Calculated properties

PBE gives Mn3Pr4B6 (space group #166) an energy of formation of -0.3 eV/atom. PET-OMat-S (machine-learned potential) predicts that CoCr3As4 (space group #10) has an energy of formation of -0.2 eV/atom. r²SCAN+rVV10+SOC gives W4S2Se3Te3 (space group #156) (remark: doubtful: it includes the strain energy of another functional's geometry) an energy of formation of -0.4 eV/atom. PBE predicts that ZrBa2Te4 (space group #139) has an energy of formation of -1.3 eV/atom. LDA gives alpha-SnO (space group #129) (P4/nmm starting geometry) (remark: doubtful: it includes the strain energy of another functional's geometry) an energy of formation of -1.5 eV/atom. In experiments on it, the formation enthalpy is -286 kJ/mol (tetragonal). PET-OMat-S (machine-learned potential) predicts that BeCd2S2Se (space group P3m1) has an energy of formation of -0.7 eV/atom. LDA predicts that SnSiO4 (space group C2) (remark: doubtful: it includes the strain energy of another functional's geometry) has an energy of formation of -2.3 eV/atom. PBE gives FeMnAs2O6 (space group #8) an energy of formation of -1.2 eV/atom. LDA predicts that Ta2Si3C3Sn2 (space group R3m) has an energy of formation of 0.4 eV/atom. PBEsol predicts that InB5As2Sb4 (space group P3m1) has an energy of formation of 0.3 eV/atom. PET-OMat-S (machine-learned potential) gives SnPt2Fe2Sb (space group #160) an energy of formation of -0.1 eV/atom. PBE predicts that ZnSnTe2 (space group #140) has an energy of formation of 0.1 eV/atom.